Calculated properties

According to v2-sregTM, Cd substituting for Cu (site 1 of 2) in AgCu2O4 (P-1) (25% Cd) has an electronic density of states near the Fermi level (within about 0.4 eV) of 0.322 states/eV per atom. At the DFT (LDA) level, Os_Ir in MoIrO6 (P4/mnc) (1 in 4) shows an electronic density of states near the Fermi level (within about 0.4 eV) of 0.345 states/eV per atom. At the HISS level, a (11-20) slab of BaNi3 (R-3m) (10.2 Å film) (remark: doubtful: the cells may be in different spin or electronic states, so their differences needn't come from the stated change) shows an electronic density of states near the Fermi level (within about 0.2 eV) of 0.474 states/eV per atom. According to r2SCAN+D3(BJ)-ATM+SOC, Mg8SiSn3 (Pm-3m) has an average volume per atom of 24.2 Å³/atom. According to PET-OMat-S (machine-learned potential), Hf2Fe3Sn (P63/mmc) (remark: without LO-TO splitting) has a highest optical phonon frequency at Γ of 309 cm^-1. At the DFT-PBEsol level, a (100) slab of CaO2 (calcium peroxide) (Pna21) (3.5 Å film) shows a calculated energy band gap of 2.87 eV. According to DFT-PBEsol, a (100) film of MgHfBi (about 11 Å thick ({110} on the underlying tetragonal axes), with Hg for the outermost Mg) has an electronic density of states near the Fermi level (within about 0.2 eV) of 0.421 states/eV per atom. According to hybrid DFT (HSE06), CaMnOS (Cmc21) (remark: not the ground state) has a cell parameter a of 3.784 Å, a b-axis length of 13.58 Å, a c-axis length of 5.792 Å, a mass per unit volume of 3.194 g/cc, a mean nearest-neighbour distance of 2.184 Å and a minimum distance between any two atoms of 1.983 Å. According to DFT-PBEsol, Se_Sb (site 2 of 2) in Cs3RbAu2Sb2 (Pm) (1 in 8) (remark: doubtful) has a total spin magnetic moment of the cell of 0.245 μB and a largest on-site spin moment of 0.015 μB. According to BLYP, V substituting for Cr in TiCr2 (Fd-3m) (1 in 16) has an electronic density of states near the Fermi level (within about 0.4 eV) of 0.777 states/eV per atom. At the DFT (r2SCAN) level, PbSi4 (Imm2) shows a cell parameter a of 4.031 Å, a b-axis length of 20.30 Å, a c-axis length of 5.708 Å, a mass per unit volume of 4.544 g/cc, a mean nearest-neighbour distance of 2.404 Å and a mean bond length at the Si site for 4-fold coordination of 2.446 Å. At the DFT (r2SCAN) level, MgPb3S2Se2 (R3m) (remark: doubtful: it includes the strain energy of another functional's geometry) shows a formation energy from the elements of -0.85 eV atom⁻¹. At the DFT (r2SCAN) level, SrRh2Sn2 (Cmme) shows an electronic density of states near the Fermi level (within about 0.4 eV) of 0.553 states/eV per atom. At the DFT (r2SCAN) level, a (10-10) slab of Nb4W3Mo2 (P-3m1) (11.7 Å film) shows a vacuum work function of 3.95 eV. According to rev-vdW-DF2, a (101) slab of Sr2Cu (I4/mcm) (5.1 Å film) has an electronic density of states near the Fermi level (within about 0.2 eV) of 0.874 states/eV per atom. At the DFT (r2SCAN) level, neutral In_Ga (site 3 of 3) in InGa6As7 (I-4m2) (28-atom cell) shows an average outward displacement of the defect's nearest neighbors of 0.129 Å and a maximum host-atom displacement of 0.131 Å.